formula  space group  method  result
LaY2Fe9  R-3m  MACE-MPA-0 (machine-learned potential)  Hill-averaged shear modulus G$_{H}$ 48.03 GPa; E$_{VRH}$ 125.5 GPa; C$_{11}$ 160.8 GPa; C$_{12}$ 71.08 GPa; C$_{13}$ 80.03 GPa; C$_{33}$ 193.5 GPa
SrIrO$_{4}$  C2/c, #15  MACE-MPA-0 (machine-learned potential)  Hill-averaged shear modulus G$_{H}$ 21.13 GPa; E$_{VRH}$ 56.63 GPa; Poisson's ratio (Hill) 0.340; aggregate compressional wave velocity V$_{P}$ 3.753 km s⁻¹; aggregate shear-wave velocity V$_{S}$ 1.848 km s⁻¹; Debye temperature from elastic wave velocities 248.4 K